DFT (r2SCAN) gives Ga₅Zn₃La₂ (space group #72) a heat of formation of -0.59 eV/atom.